Simulation summary

amorphous Si₃N₄ with 4.3 NH₂/nm² and 4.3 NH/nm² vs amorphous SiO₂ with 4.1 OH/nm², initial uptake of MoCl5 after the inhibitor acetic acid (100 Pa; a full layer wherever it stays), p_precursor = 10 Pa by transition-state theory on HSE06-D3(BJ)//r²SCAN+rVV10 (no better than guessing on published processes) (remark: r2SCAN+rVV10 missed its lab check on sticking probabilities; first steps on ideal surfaces, not a film's selectivity; one patch of a glass that a learned potential made; the limits are for a further step that takes 1 s or no time; the slab has a lower form; this approach missed its lab check on selectivity; uptake on Si3N4 is rough) => lower limit of lg(r_Si₃N₄/r_SiO₂) at 250 °C 10.3, upper limit of log10 of the uptake rate on Si₃N₄ over that on SiO₂ at 250 °C 18.0
CoCl₂ (bulk) (space group R-3m), etch reaction CoCl2(s) + 2 Hacac(g) → Co(acac)2(g) + 2 HCl(g) by ωB97M-V//r²SCAN+rVV10 (remark: only r2SCAN+rVV10 has a lab check's verdict; another spin state is close in energy) => overall reaction energy per removed atom 1.83 eV
isolated slab with 10 metal-atom layers built from bulk P21/c ZrO₂ in the (1̄11) orientation, before adsorption by r²SCAN on r²SCAN+rVV10 geometries (remark: not checked against measurements) => surface energy σ (mean of both faces) 1.1 J/m2, ΔE_tot w.r.t. the bulk P21/c phase 157.2 meV per cation, vacuum-level difference ΔE_vac between the two sides (absolute value) 0.00 eV
a-Si₃N₄ with an areal density of 4.3 per nm² for NH₂ and 4.3 per nm² for NH, reaction N-H* + HfI4 → N-HfI3* + HI, lateral cell area 1.16 nm², under 10 Pa of gas by transition-state theory on ωB97M-V//r²SCAN+rVV10 (remark: not checked against measurements; its edge-sharing tetrahedra may be unusually reactive; one patch of a glass that a learned potential made; other bonds change too; the adsorbed by-product has given its proton to another atom; the slab has a lower form) => Arrhenius activation energy for desorption of the gaseous product at 250 °C 0.80 eV, log10 of the desorption rate constant of the gaseous product in s⁻¹ at 250 °C 8.1
monoclinic HfO2 (space group P21/c), C on O's site next to N on O's site, charge +3, on the O site with 3 Hf at 2.04 to 2.14 Å, atom: C with 1 N at 1.18 Å and 2 Hf at 2.41 to 2.47 Å, part of the defect by PBEsol ΔSCF on r²SCAN geometries (remark: such values missed their lab check) => ΔEB(C 1s) relative to C_i (q = +4) -4.75 eV
PF₂ + H⁺ + 2e⁻ channel in the electron ionization of gas-phase PHF₂ by ωB97M-V//ωB97X-D3(BJ) (remark: not checked against measurements) => reaction threshold energy from thermochemistry at 0 K 16.60 eV
fully oxygen-covered TiN(111), with the O adatoms extending the N sublattice and a third of them carrying H, N atom (bonded to O, and to 3 Ti of the surface) of intact adsorbed NO, areal coverage of 1.08 per square nanometer by r²SCAN on r²SCAN+rVV10 geometries (remark: an idealized termination; a bond of the surface opens) => net Bader charge of the nitrogen atom in the ground state -0.86 e, QTAIM charge of N in the presence of the core hole, including the hole's charge -0.82 e, ΔN_Bader of the adsorbate (core-hole state minus ground state, overestimates charge transfer) 0.78
unsupported (0001) slab of corundum-type α-Al₂O₃ (space group R3̄c) containing 8 cation layers, indices based on a 4.8 × 4.8 × 13.0 Å unit cell, +2% in-plane biaxial strain, no adsorbates by r²SCAN+rVV10 (remark: not checked against measurements) => ⟨d_bond⟩ in cation layer 1 from the surface (both faces averaged) 1.814 Å, ⟨d_bond⟩ in cation layer 2 from the surface (both faces averaged) 1.921 Å, ⟨d_bond⟩ in cation layer 3 from the surface (both faces averaged) 1.925 Å, ⟨d_bond⟩ in cation layer 4 from the surface (both faces averaged) 1.920 Å
the gas-phase dissociative ionization e⁻ + PFBr2 → PFBr⁺ + Br + 2 e⁻ by r²SCAN-D4//ωB97X-D3(BJ) (remark: not checked against measurements) => reaction threshold energy from thermochemistry at 0 K 11.50 eV
dissociative electron ionisation of an isolated Sc(SH)₂ molecule into Sc(SH)⁺, neutral SH and 2 outgoing electrons by PBE0-D3(BJ)//ωB97X-D3(BJ) (remark: not checked against measurements) => reaction threshold energy from thermochemistry at 0 K 10.09 eV
the second intermediate in the aqueous cleavage of the Si-Si bond of Si(OSiH3)(SiH3)2-SiH3 (a cluster model of silicon under its native oxide) by water, 3 further explicit waters, in pure water, associative path; at this point: with the bond broken and a new group on the center by B3LYP-D4/C-PCM => distance between the central Si and the leaving Si 4.060 Å
interstitial H in amorphous In2O3, 180-atom sample no. 3 by r2SCAN meta-GGA (remark: a learned potential made the glass; not checked against measurements; the RPA puts such levels lower in energy; the trap may ionise in a larger cell) => trap depth below EC of the (+1/-1) level, with the energetically preferred site taken for each charge -0.80 eV
clean W(110) surface, MoCl5 adsorbed on a full inhibitor layer of butanethiol (bound by BuSH → C4H9* + S* + ½ H2; 2.7 per nm²), less one molecule per cell,, lateral cell area 1.48 nm², under 10 Pa of gas by transition-state theory on optB88-vdW//r²SCAN+rVV10 (remark: not checked against measurements; with estimated vibrations) => common logarithm of the fraction of sites occupied by the intact molecule at equilibrium at 400 °C, disregarding reactions 0.0
trigonal triniobium octachloride (Nb₃Cl₈) (space group P3̄m1) by RPBE//rev-vdW-DF2 (remark: open d shells are described poorly without a U; only collinear orders in a small cell were searched) => net magnetisation per formula unit 0.00 μB, maximum on-site magnetic moment 0.24 μB
amorphous Ta2O5 with 4.7 OH per nm², reaction [C4H9O3P]H* + MoCl5 → [C4H9O3P]MoCl4* + HCl at a full inhibitor layer of butylphosphonic acid (bound by BuPO3H2 + OH* → PC4H10O3* + H2O; 4.7 per nm²), less one molecule per cell,, 1.27 nm² cell, gas at 10 Pa by transition-state theory on r²SCAN+rVV10 (remark: not checked against measurements; from a constrained structure, not a true saddle; one patch of a glass that a learned potential made; the products lie above the transition state; the reference layer relaxed to a lower form; the slab has a lower form; with estimated vibrations) => Arrhenius activation energy of the surface reaction starting from the adsorbed state at 400 °C 0.53 eV, lg(A/s⁻¹) for the forward reaction of the adsorbed reactant, T = 400 °C 13.2, log10 of the first-order rate constant for reaction of the adsorbed species, in s⁻¹, at 400 °C 9.2, log10 of the reactive uptake coefficient at 400 °C -0.3
amorphous SiO₂ film surface with an areal OH density of 4.1/nm², reaction O-H* + MoOCl4 → O-MoOCl3* + HCl at a full inhibitor layer of trimethoxy(propyl)silane (bound by Si(nPr)(OMe)3 + H* → SiC5H13O2* + CH4O; 2.8 per nm²), lateral cell area 1.45 nm², under 10 Pa of gas by transition-state theory on r²SCAN+rVV10 (remark: not checked against measurements; one patch of a glass that a learned potential made; the slab has a lower form; with estimated vibrations) => common logarithm of the net per-site reaction rate in s⁻¹ at 250 °C, competition from other reactions ignored -24.1, common logarithm of the net per-site reaction rate in s⁻¹ at 400 °C, competition from other reactions ignored -19.0, common logarithm of the net per-site reaction rate in s⁻¹ at 550 °C, competition from other reactions ignored -15.7
Ti-site-substituted CaTiO₃ in the perovskite structure (4 Hf per 8 f.u.), one SQS supercell relaxed to zero stress, P1 symmetry, apc ≤ bpc ≤ cpc, monodomain, fixed-strain response at T = 0 K by DFT-LDA (remark: the same calculation in r2SCAN+rVV10 missed its lab check; the cell is polar, so this may be a frozen ferroelectric's response; r2SCAN+rVV10 overestimates undoped CaTiO3's permittivity) => lowest principal static dielectric constant 36.3, middle eigenvalue of ε_static 44.6, static dielectric constant κ along the highest-permittivity principal axis 58.6
a-InGaZnO (In:Ga:Zn = 3:1:1), O atom (bonded to 3 In at 2.08 to 2.17 Å), melt-quench model no. 3, without defects by r2SCAN meta-GGA (remark: such values missed their lab check; a learned potential made the glass) => C_Q(¹⁷O) -4.11 MHz, asymmetry parameter of the nuclear quadrupole interaction 0.53
gaseous GaMe2(PH3), name: dimethyl(phosphine)gallium by CCSD(T)//ωB97X-D3(BJ) (remark: not checked against measurements) => VIE 6.08 eV, first adiabatic ionization energy 5.22 eV, vertical EA 0.38 eV, electron affinity E(optimized neutral) − E(optimized anion) 0.87 eV, vertical detachment energy (VDE) of the anion 1.32 eV
H–H bond breaking (H₂* → 2 H*) on Rh(111) at an acac precoverage of 1.3 per nm², 1.57 nm² cell, acac: acetylacetonate by rev-vdW-DF2 (remark: this method missed its lab check on clean surfaces' barriers) => Ea,rev (from separately adsorbed products) 0.59 eV, Ea,app (from the gas-phase reactant) -0.43 eV
bare Cu2O(111), ordered monolayer of the carboxylic acid C12H22O2 (R-COOH → RCOO* + H*, R = undec-10-enyl, H* on a surface anion), 3.23 molecules per nm², 1 per cell by rev-vdW-DF2 (remark: this kind of calculation missed its lab check; such tilts were far too large; a non-stoichiometric surface may be more stable; protons moved, so the layer isn't quite the equation's product; includes a rearrangement of the surface) => angle between the chain axis and the surface normal 52 deg
otherwise H-covered Si(110), band of the rock of SiH3 bonded to Ge (2 modes per cell) at the reacting site after the step SiH4(g) → SiH3* + H* (at two bonded surface atoms (bare Ge and bare Ge)), 1.3 nm² cell by GGA-PBEsol (remark: not checked against measurements; the product may have lower forms) => IR intensity per cell from the dynamic dipole normal to the surface 1.2 km/mol
gas-phase dissociative ionization e⁻ + Mo(NMe2)4 → Mo(NMe2)3⁺ + NMe2 + 2 e⁻ by ωB97M-V//ωB97X-D3(BJ) (remark: not checked against measurements; a ground state's spin is unsure) => reaction threshold energy from thermochemistry at 0 K 8.72 eV
reaction COH* → OH* + C* on Si-terminated C54-TiSi₂(111) by harmonic transition-state theory on rev-vdW-DF2 (remark: this method missed its lab check on barriers; the surface itself rearranges) => log10 of the reverse reaction rate per site in s⁻¹ at unit coverages and 300 °C -3.0
the reaction C2H4* → 2 CH2* on Ir(211) by RPBE//rev-vdW-DF2 (remark: not checked against measurements) => reaction energy for separately adsorbed reactants and products -0.22 eV
solid Al(C2H6Te)Br3 (C2H6Te has SMILES C[Te]C), molecular crystal, space group Pbcm, 4 formula units per primitive cell by rev-vdW-DF2 => Al-Br bond length (avg.) 2.315 Å, Al-Te bond length (avg.) 2.718 Å, minimum intermolecular Br–H distance 2.95 Å, minimum intermolecular Br–C distance 3.62 Å, shortest intermolecular C···C distance 3.58 Å, minimum intermolecular Te–Al distance 4.16 Å
gaseous TiCl(NMe2), name: chloro(dimethylamido)titanium by ωB97M-V//ωB97X-D3(BJ) (remark: not checked against measurements) => VIE 6.86 eV, first adiabatic ionization energy 6.69 eV, vertical EA 0.62 eV
t-ZrO₂:In (P42/nmc) with 6.25% In on the cation sublattice and 1.56% charge-compensating V_O on the O sublattice, film constrained in plane to the (001) net of the polar phase, biaxially strained by 0%, own lowest-energy orientation, alloy modeled by one Zr₃₀In₂O₆₃ SQS by r²SCAN+rVV10 (remark: not checked against measurements) => pseudocubic lattice parameter, shortest axis 5.069 Å, second-longest pseudocubic lattice parameter 5.082 Å, largest pseudocubic lattice parameter 5.269 Å
Ga_Nb defect 2.2 Å below the Nb(110) surface by BEEF-vdW on rescaled rev-vdW-DF2 geometries (remark: the same calculation in rev-vdW-DF2 missed its lab check on pure metals) => Ga-on-Nb defect formation energy E_f (chemical potentials: gas-phase GaH₃ − 3/2 H₂ for Ga, elemental solid for Nb) -1.66 eV, E_seg (vs. equivalent site 4.6 Å deep, negative when this site is preferred) 0.36 eV
SiI₂N(C(CH₃)(NCH₃))(CH₃) adsorbed on Ni/Si-terminated NiSi(111) by RPBE//rev-vdW-DF2 (remark: the same calculation in rev-vdW-DF2 missed its lab check; some starts fell apart, so it may be short-lived) => ΔEf (references: CH₄(g), NH₃(g), SiH₄(g), HI(g), H₂(g)) 3.37 eV
amorphous Ga-Zn oxide (Ga:Zn = 1:5), O atom (bonded to 1 Ga and 2 Zn; 3.21 Å from the defect) at interstitial H (charge -1; as H on metal; nearest metals Zn at 1.7 Å, Zn at 1.8 Å, Zn at 2.6 Å, Zn at 3.3 Å and Zn at 3.3 Å) by r2SCAN meta-GGA (remark: not checked against measurements; a learned potential made the glass; usually not the lowest form at this charge; without the cell's charged background, about 0.2 eV higher per unit of positive charge; with the core hole its sign may differ) => initial-state O 1s core-level binding energy shift relative to the O average in the defect-free film -0.13 eV, initial-state O 1s core-level shift (CLS) from the same atom's binding energy in the pristine structure 0.04 eV
dissociation of an isolated AlH₃(PH₃) molecule into AlH₂(PH₃) and H⁻ upon capture of a free electron by CCSD(T)//ωB97X-D3(BJ) (remark: not checked against measurements) => reaction threshold energy from thermochemistry at 0 K 2.86 eV